Compound, Space group, System, Theory, Remark, Surface energy [J/m2]
perovskite LaWN₃, -, (01-12) facet, r2SCAN meta-GGA, may be polar, 1.7
triclinic SbPO₂F₆, #2, (11-1) facet, r2SCAN+rVV10, -, 0.2
V4Al2CN, P-3m1, (10-11) surface, r2SCAN meta-GGA, -, 2.3
monoclinic TaPd₅, #12, (001) facet, r2SCAN meta-GGA, -, 1.9